Computed values

DD-RSH-CAM with spin-orbit coupling gives Zn8In3Ga5O20 (space group R3m) a computed band gap of 4.42 eV.

r²SCAN+rVV10 predicts that La4GaTe3 (space group #65) has a net moment of 0.00 μB/atom.

DFT (r2SCAN) predicts that SrFeIr3In2Ge4 (space group Cm) has a density of 9.89 g/cm³, an energy above competing phases of 55 meV/atom and a cohesive energy of 4.79 eV/atom.

r²SCAN+rVV10 gives CsY2CuTe2Se2 (space group #156) a shear modulus of 23 GPa and a Young's modulus of 59 GPa.